First-principles data

When Tl2InAlSe4 in C2 is calculated with r2SCAN+SOC, the valence spin splitting is 6 meV and the conduction spin splitting is 250 meV.
When Cs2Bi2ZnSe5 in Pnma is calculated with r2SCAN+SOC, the valence spin splitting is 0.00 meV, the valence spin splitting coefficient α is 0.00 eV Å, the conduction spin splitting is 0.00 meV and the conduction spin splitting coefficient α is 0.00 eV Å.
We ran r2SCAN+SOC on CaZn2WN4 in Pmn21 and found that its valence spin splitting is 0.00 meV, its conduction spin splitting is 0.00 meV and its conduction spin splitting coefficient α is 0.06 eV Å.
When Cs3GaGe2O7 in C2/c is calculated with r2SCAN+SOC, the valence spin splitting is 0.00 meV, the valence spin splitting coefficient α is 0.00 eV Å, the conduction spin splitting is 0.00 meV and the conduction spin splitting coefficient α is 0.00 eV Å.
We ran r2SCAN+SOC on Na5CaH7 in Cmcm and found that its valence spin splitting is 0.00 meV, its valence spin splitting coefficient α is 0.00 eV Å, its conduction spin splitting is 0.00 meV and its conduction spin splitting coefficient α is 0.00 eV Å.
When K2SnS4 in C2/m is calculated with r2SCAN+SOC, the valence spin splitting is 0.00 meV, the valence spin splitting coefficient α is 0.00 eV Å, the conduction spin splitting is 0.00 meV and the conduction spin splitting coefficient α is 0.00 eV Å.
We ran r2SCAN+SOC on Ga2Se2S in Cc and found that its valence spin splitting is 9 meV, its valence spin splitting coefficient α is 0.20 eV Å, its conduction spin splitting is 0.00 meV and its conduction spin splitting coefficient α is 0.16 eV Å.
When Rb3Sr2BiO6 in C2/m is calculated with r2SCAN+SOC, the valence spin splitting is 0.00 meV, the valence spin splitting coefficient α is 0.00 eV Å, the conduction spin splitting is 0.00 meV and the conduction spin splitting coefficient α is 0.00 eV Å.
We ran r2SCAN+SOC on KNaWO2F4 in P4/nmm and found that its valence spin splitting is 0.00 meV, its valence spin splitting coefficient α is 0.00 eV Å, its conduction spin splitting is 0.00 meV and its conduction spin splitting coefficient α is 0.00 eV Å.
We ran r2SCAN+SOC on Cs2TlMg2F7 in I4/mmm and found that its valence spin splitting is 0.00 meV, its valence spin splitting coefficient α is 0.00 eV Å, its conduction spin splitting is 0.00 meV and its conduction spin splitting coefficient α is 0.00 eV Å.
When CaGa2TeO6 in C2/c is calculated with r2SCAN+SOC, the valence spin splitting is 0.00 meV, the valence spin splitting coefficient α is 0.00 eV Å, the conduction spin splitting is 0.00 meV and the conduction spin splitting coefficient α is 0.00 eV Å.
When Ca6Sn2O in Fm-3m is calculated with r2SCAN+SOC, the valence spin splitting is 0.00 meV, the valence spin splitting coefficient α is 0.00 eV Å, the conduction spin splitting is 0.00 meV and the conduction spin splitting coefficient α is 0.00 eV Å.